DFT results

## orthorhombic SrCu4Ag (Cmmm)
Meep, on r2SCAN results
wire-grid polarizer extinction ratio at 248 nm: 13.0 dB
wire-grid polarizer transmittance at 248 nm: 37 %

## tetragonal Bi2OS2 (P4/nmm)
Meep, on r2SCAN+rVV10 with the gap of HSE06 results
wire-grid polarizer extinction ratio at 248 nm: 41.3 dB
wire-grid polarizer transmittance at 248 nm: 40 %

## cubic PtSbS (P2_13)
Meep, on r2SCAN results
wire-grid polarizer extinction ratio at 248 nm: 32.4 dB
wire-grid polarizer transmittance at 248 nm: 45 %

## SmNi2Ge2 (I4/mmm)
Meep, on r2SCAN results
wire-grid polarizer extinction ratio at 248 nm: 37.5 dB
wire-grid polarizer transmittance at 248 nm: 43 %

## orthorhombic BaRhPb (Pnma)
Meep, on r2SCAN+rVV10 results
wire-grid polarizer extinction ratio at 248 nm: 21.0 dB
wire-grid polarizer transmittance at 248 nm: 44 %

## rhombohedral CoNi3Ga (R-3m)
Meep, on r2SCAN results
wire-grid polarizer extinction ratio at 248 nm: 26.8 dB
wire-grid polarizer transmittance at 248 nm: 44 %

## tetragonal SrHg2In2 (I4/mmm)
Meep, on r2SCAN+rVV10 results
wire-grid polarizer extinction ratio at 248 nm: 15.6 dB
wire-grid polarizer transmittance at 248 nm: 47 %

## rhombohedral MnCo3Si4 (R3)
Meep, on r2SCAN results
wire-grid polarizer extinction ratio at 248 nm: 43.6 dB
wire-grid polarizer transmittance at 248 nm: 37 %